DFT results

[r²SCAN+rVV10] AuBi4Dy2 in P-4m2 (remark: 4f moments left out): total magnetic moment per atom = 0.00 μB/atom
[r²SCAN+rVV10] ClO3SeTb in Pnma (remark: 4f moments left out): total magnetic moment per atom = 0.00 μB/atom
[r2SCAN meta-GGA] Co3GaPb2 in P6/mmm, (10-11) surface: E_surf = 0.56 J m-2
[DD-RSH-CAM, as a correction to r²SCAN+rVV10] Bi2Mg4O9 in P-3c1, (10-10) surface: DD-RSH-CAM ionization potential = 8.36 eV, EA (DD-RSH-CAM) = 4.33 eV
[r2SCAN meta-GGA] Li2Pt3Sc3 in P6_3/mcm, (11-20) surface plane: E_surf = 1.14 J m-2
[r2SCAN meta-GGA] Y2Ni2In in Cmmm: theoretical density = 6.70 g/cm^3, energy above the convex hull of competing phases = -37 meV per atom, cohesive energy of the solid = 4.53 eV per atom, density of states at the Fermi level = 0.52 per eV per atom
[r²SCAN (on a learned potential's structures, which DFT didn't relax again where its forces were small, with any size correction from that potential's own relaxations)] cubic calcium metasilicate perovskite in Pm-3m: interstitial Cu migration barrier along the lowest-energy path = 1.034 eV
[r2SCAN meta-GGA] MnSi2Sm in Cmcm: ΔHf = -0.66 eV per atom
[r²SCAN+rVV10] InRbTe in Pnma, (101) surface plane: ionisation energy I at the semilocal level = 3.10 eV, electron affinity at the semilocal level = 2.19 eV
[r2SCAN meta-GGA] PrSiS3 in P21/c: theoretical density = 3.84 g/cm^3, energy above the convex hull of competing phases = 12 meV per atom
[HSE06 hybrid DFT] lithium zinc silicate in Pc: theoretical minimum vertical gap between the valence and conduction bands = 6.05 eV, theoretical density = 3.47 g/cm^3
[the study of a defect (r²SCAN, against HSE06's band edges)] 8H-silicon carbide in P6_3mc, Sb_Si: ΔHf of the defect at EF = E_VBM + Eg/2 in its most favorable growth limit = 2.77 eV